{"formula": "c-BN", "case": "B_i center, charge +2, spin 1/2, about C3v symmetry, nucleus: B with 4 N at 1.55 to 1.59 Å, 2.48 Å from the atom with the most spin", "xc": "DD-PBE0 on HSE06 geometries", "remark": "this charge is never the stable one", "isotropic ¹¹B hyperfine coupling a [MHz]": 16.0, "axial ¹¹B hyperfine coupling b (A∥ = a + 2b) [MHz]": 1.30, "quadrupole coupling eQVzz/h of ¹¹B [MHz]": -0.43, "net spin on the atom (in its Voronoi cell) [electrons]": 0.017}